crystal, space group, method, atomic volume [Å³/atom]
HfTiMn3Al, R3m, r²SCAN, 16
SrLaCu2O4, Pmma, HSE06, 15